{"formula": "low-density amorphous structure of InGaZnO₄ at 5.24 grams per cubic centimetre", "case": "O atom (bonded to 1 Ga and 2 Zn; 2.94 Å from the defect) at an O vacancy holding one H (charge +1; as H on metal; the missing O was bonded to 2 Ga and 1 Zn; nearest metals Ga at 1.8 Å, Ga at 1.9 Å, Zn at 2.6 Å, Zn at 3.0 Å and Zn at 3.2 Å)", "xc": "r2SCAN meta-GGA", "remark": "such values missed their lab check; a learned potential made the glass", "electric quadrupole coupling constant C_Q of the O-17 nucleus [MHz]": 3.50, "η (EFG)": 0.18}